First-principles data

Task: estimate the r2SCAN+rVV10 result for C20H12Cl4N2 (P21/c).
Answer: distance between the nearest carbon and hydrogen atoms 1.08 Å, distance between the nearest carbon and nitrogen atoms 1.28 Å, d_NN(C–C) 1.38 Å and distance between the nearest carbon and chlorine atoms 1.73 Å